Calculated properties

| Formula | Space group | Case | Method | Remark | Result | experiment |
|---|---|---|---|---|---|---|
| BaMgBO3F | P-6 | - | HSE06+BSE | - | E_b^exc of the direct-exciton ground state 1.473 eV; energy of the first bright exciton 6.092 eV; n_BSE(589 nm) 1.725 | - |
| BeS | P-3m1, trigonal | on the lattice of BeSe | HSE06+BSE | - | E_b^exc of the direct-exciton ground state 0.887 eV; energy of the first bright exciton 4.958 eV; n_BSE(589 nm) 2.207 | - |
| RbBa2TaO5 | Immm, orthorhombic | +1.6% biaxial strain in the (010) plane | G0W0+BSE | - | E_b^exc of the direct-exciton ground state 0.753 eV; energy of the first bright exciton 4.475 eV; n_BSE(589 nm) 2.076 | - |
| SrHfV2O8 | C2/m, monoclinic | - | HSE06+BSE | - | E_b^exc of the direct-exciton ground state 1.349 eV; energy of the first bright exciton 3.542 eV; n_BSE(589 nm) 2.019 | - |
| Mg3ZnO4 | R-3m, rhombohedral | -1.5% uniaxial strain along [0001] | HSE06+BSE | - | E_b^exc of the direct-exciton ground state 0.540 eV; n_BSE(589 nm) 1.880 | - |
| HfTiO4 | P2/c | on the lattice of HfZrO4 | HSE06+BSE | - | E_b^exc of the direct-exciton ground state 0.575 eV; energy of the first bright exciton 3.646 eV; n_BSE(589 nm) 2.358 | HfTiO4 (orthorhombic, Pbcn): refractive index 2.2 (film, at 550 nm, annealed, XPS Hf:Ti 0.38:0.62) |
| cubic Rb2Se | - | - | HSE06+BSE | - | E_b^exc of the direct-exciton ground state 0.610 eV; energy of the first bright exciton 2.379 eV | - |
| SrCaTi2SnO8 | Cm, monoclinic | - | G0W0+BSE | - | E_b^exc of the direct-exciton ground state 1.115 eV; energy of the first bright exciton 4.359 eV; n_BSE(589 nm) 2.066 | - |
| MgY2F8 | C2/m, monoclinic | +1.5% uniaxial strain along [010] | HSE06+BSE | - | E_b^exc of the direct-exciton ground state 2.287 eV; energy of the first bright exciton 7.589 eV; n_BSE(589 nm) 1.584 | - |
| CaZnHgF6 | Imm2, orthorhombic | - | HSE06+BSE | - | E_b^exc of the direct-exciton ground state 1.444 eV; n_BSE(589 nm) 1.671 | - |
| La2CaSnO6 | R-3 | - | HSE06+BSE | doubtful | E_b^exc of the direct-exciton ground state 0.943 eV; energy of the first bright exciton 5.227 eV; n_BSE(589 nm) 2.063 | - |
| GaVO4 | Cmcm | - | HSE06+BSE | - | E_b^exc of the direct-exciton ground state 1.127 eV; energy of the first bright exciton 3.702 eV; n_BSE(589 nm) 2.148 | - |
| YLuTa2O8 | C2, monoclinic | - | HSE06+BSE | doubtful | E_b^exc of the direct-exciton ground state 0.841 eV; energy of the first bright exciton 5.345 eV; n_BSE(589 nm) 2.170 | - |
| Si2S3O | C2, monoclinic | +2% biaxial strain in the (010) plane | HSE06+BSE | - | E_b^exc of the direct-exciton ground state 0.568 eV; energy of the first bright exciton 3.920 eV; n_BSE(589 nm) 2.270 | - |
| Li4Cl3Br | Pm-3m, cubic | +2.4% biaxial strain in the (001) plane, other dimensions held | HSE06+BSE | - | E_b^exc of the direct-exciton ground state 0.690 eV; energy of the first bright exciton 6.323 eV; n_BSE(589 nm) 1.879 | - |
| ferroelectric LiTaO3 | - | at 5 GPa | HSE06+BSE | - | E_b^exc of the direct-exciton ground state 0.553 eV; energy of the first bright exciton 5.163 eV; n_BSE(589 nm) 2.287 | LiTaO3 (R3c) at ambient pressure: refractive index 2.18 |